crystal; symmetry; functional; result
Mg3In11; Immm; DFT-r2SCAN; "nearest neighbours (In–In) 3.06 Å; nearest neighbours (Mg–In) 3.14 Å"
Zr₆CBr₁₂; R-3; r²SCAN+rVV10; "nearest neighbours (Zr–C) 2.24 Å; nearest neighbours (Zr–Br) 2.67 Å"